DFT results

Calculations on trigonal KNaSeO3 in #164 with r²SCAN yield a valence-band separation Ev1 − Ev2 of 0.04 eV.
With r2SCAN+rVV10 shifted to the HSE06 gap, we obtain for monoclinic Tl3La2TbS6 in #12 an index of refraction for a-polarized light (589 nm) of 2.71, a nb(589 nm) of 2.71 and a refractive index at 589 nm normal to the ab plane of 2.74.
With r²SCAN, we obtain for Sc6ZrAl in Cmmm an incompressibility of 62 GPa.
Calculations on VFePd2 in P4/mmm with r²SCAN yield a C_abs/V of a small sphere in water (400–700 nm) of 10 μm²/μm³ and a C_abs/V of a small sphere in water (700–1350 nm) of 3.0 μm²/μm³.
With r²SCAN, we obtain for monoclinic Sr5Ga6O14 in #14 a Pugh's ductility index (B/G) of 2.59, a vl of 5.46 km s⁻¹, a shear sound velocity of 2.76 km s⁻¹, an average sound velocity of 3.09 km s⁻¹, a Debye temperature θD of 377 K and a minimum phonon thermal conductivity of 1.0 W/m-K.
Calculations on YbAgSn in P-6m2 with r²SCAN yield a N_5d(EF) of Yb in states/(eV·Yb atom) of 0.13, a N_4f(EF) of Yb in states/(eV·Yb atom) of 2.13, a N_4d(EF) of Ag in states/(eV·Ag atom) of 0.023, a N_5s(EF) of Sn in states/(eV·Sn atom) of 0.006 and a N_5p(EF) of Sn in states/(eV·Sn atom) of 0.15.
With r²SCAN, we obtain for monoclinic Ba2TmAg5S6 in #12 a formation energy of -1.2 eV atom⁻¹.
With r2SCAN+SOC, we obtain for orthorhombic VCr2 in #63 an orbital moment μL of V for spins parallel to the a axis of -0.016 μB and a V orbital magnetic moment (spin quantization axis along b) of -0.018 μB.
Calculations on hexagonal BaNi3Sn2 in #194 with r²SCAN yield a Fermi-level DOS including spin-orbit effects of 0.62 per eV per atom.
Calculations on the 99Ru Mössbauer spectrum of Ru2ZnSb in Fm-3m with r²SCAN yield a Ru IS vs. Ru metal of -0.73 mm/s and a ruthenium nuclear quadrupole coupling e²Qq of 0.00 mm/s.
Calculations on tetragonal Ca4CuGa in #97 with r²SCAN yield an electric field gradient Vzz at Ca of 2.63 ×10²¹ V/m², an EFG asymmetry parameter η at the Ca site of 0.78, a Ca quadrupolar coupling magnitude of 2.59 MHz, a maximum calcium nuclear quadrupole resonance (NQR) frequency of 0.520 MHz, an electric field gradient Vzz at Cu of -1.74 ×10²¹ V/m² and an EFG asymmetry parameter η at the Cu site of 0.00.
Calculations on hexagonal MgMn6Si6 in #191 with r²SCAN yield a ħω_p of 2.61 eV, a Fermi velocity vF (rms) of 2.74 ×10⁵ m/s, a resistivity–mean free path product (ρλ) of 21.6 ×10⁻¹⁶ Ω m², a ħω_p,min of 2.00 eV, an ωp,max of 2.86 eV and a product of bulk resistivity and mean free path (ρ0λ) along the optimal axis of 17.9 ×10⁻¹⁶ Ω m².